Computed values

Crystal & System & Theory & Mg Bader charge q (ground state) [e] & Bader charge difference Δq of Mg (defective minus pristine crystal) [e] \\
\hline
rock-salt MgO & substitutional Cl on the O site, charge +1, atom: Mg with 5 O at 1.94 to 2.12 Å and 1 Cl at 2.32 Å, 2.3 Å from the defect & r²SCAN & 1.66 & -0.01 \\